## Cd3ZnO4 (Pmn21), O vacancy, site 4b at 0.23 0.68 0.6
r2SCAN with HSE06 band edges results
remark: further charges may be stable
transition level ε(0/2+) measured from the VBM: 1.14 eV
transition level ε(0/2+) measured down from the CBM: 0.17 eV

## Ge2P2Sr (P42mc, No. 105), S substituting for P
r2SCAN with HSE06 band edges results
transition level ε(0/+) measured from the VBM: 1.11 eV
transition level ε(0/+) measured down from the CBM: 0.01 eV

## CdPSb (C2, No. 5), Se substituting for P
r2SCAN+rVV10 with HSE06 band edges results
transition level ε(0/+) measured from the VBM: 0.70 eV
transition level ε(0/+) measured down from the CBM: 0.01 eV

## 4H-CSi (P63mc, No. 186), vacancy on the C sublattice paired with O substituting for C
HSE06 results
transition level ε(−/0) measured from the VBM: 3.02 eV
transition level ε(−/0) measured down from the CBM: 0.12 eV

## C17H17NO4Zn (C2, No. 5), vacancy on the C sublattice, 4c position, (x, y, z) = (0.02, 0.75, 0.28)
DD-RSH-CAM results
transition level ε(2−/0) measured from the VBM: 6.30 eV
transition level ε(2−/0) measured down from the CBM: 0.68 eV

## CaLu2O4 (Pnma), O vacancy, site 4c at 0.49 0.25 0.29
DD-RSH-CAM results
remark: further charges may be stable
transition level ε(+/2+) measured from the VBM: 3.92 eV
transition level ε(+/2+) measured down from the CBM: 2.93 eV
transition level ε(0/+) measured from the VBM: 4.97 eV
transition level ε(0/+) measured down from the CBM: 1.88 eV

## α-quartz SiO2 (P3221), C on Si's site next to F on O's site
PBE0 results
transition level ε(0/+) measured from the VBM: 5.48 eV
transition level ε(−/0) measured from the VBM: 6.85 eV

## InAl2Sb3 (Cc), Sb on Al's site, site 4a at 0.0 0.42 1.0
r2SCAN+rVV10 with HSE06 band edges results
transition level ε(2−/−) measured from the VBM: 1.57 eV
transition level ε(2−/−) measured down from the CBM: 0.04 eV

## InGaZnO4 (P2/m), W on In's site next to a vacancy of In, an ordered alloy
HSE06 results
transition level ε(+/2+) measured from the VBM: 0.30 eV
transition level ε(+/2+) measured down from the CBM: 2.68 eV
transition level ε(0/+) measured from the VBM: 0.83 eV
transition level ε(0/+) measured down from the CBM: 2.15 eV
transition level ε(−/0) measured from the VBM: 2.91 eV
transition level ε(−/0) measured down from the CBM: 0.07 eV

## γ-Si3N4 (Fd-3m), Si vacancy, site 16d at 0.5 0.5 0.5
HSE06 results
transition level ε(−/0) measured from the VBM: 1.48 eV
transition level ε(−/0) measured down from the CBM: 3.27 eV
transition level ε(2−/−) measured from the VBM: 1.88 eV
transition level ε(2−/−) measured down from the CBM: 2.87 eV
transition level ε(3−/2−) measured from the VBM: 2.16 eV
transition level ε(3−/2−) measured down from the CBM: 2.59 eV

## BiTe2Tl (R-3m, No. 166), H at an interstitial site
DD-RSH-CAM results
transition level ε(0/+) measured from the VBM: 0.49 eV
transition level ε(0/+) measured down from the CBM: 0.00 eV

## CaCuSe2TeY (Cmcm, No. 63), vacancy on the Ca sublattice
r2SCAN+rVV10 with HSE06 band edges results
transition level ε(−/0) measured from the VBM: 0.03 eV
transition level ε(−/0) measured down from the CBM: 1.44 eV
transition level ε(2−/−) measured from the VBM: 0.13 eV
transition level ε(2−/−) measured down from the CBM: 1.34 eV